formula  space group  method  remark  result
tetragonal AgCsTe  P4/nmm  PET-OMAD-S (machine-learned potential)  -  volume 33.7 Å³ per atom
rhombohedral Cd$_{5}$HgSSe$_{5}$  R3  r²SCAN0  -  volume 28.0 Å³ per atom
tetragonal CuGe$_{2}$PdSr  I$\bar{4}$m2  PBEsol  -  volume 18.8 Å³ per atom
tetragonal Ag$_{3}$In$_{2}$PdZr$_{2}$  P$\bar{4}$m2  LDA  doubtful: it includes the strain energy of another functional's geometry  formation energy -0.35 eV per atom